Q: What does DD-RSH-CAM give for HgMoO4 in C2/c, no. 15 (biaxial ε∥ = +2.4%, (100) plane)?
A: The calculated energy gap is 4.67 eV.

Task: estimate the HSE result for SbNO in Cc, no. 9 (biaxial ε∥ = +1%, (001) plane).
Answer: mean atomic volume 21.0 A^3/atom

Task: estimate the r²SCAN result for La6FeRuBi2 in R3m, no. 160 (remark: doubtful: the cell and its end members may not have kept one structure).
Answer: energy relative to the composition-weighted average of La3FeBi and La3RuBi in their R3m forms -0.966 meV atom⁻¹

Task: estimate the HSE result for SrPbCu2O2Te2 in P3m1, no. 156 (remark: doubtful: it includes the strain energy of another functional's geometry).
Answer: E_form -0.89 eV atom⁻¹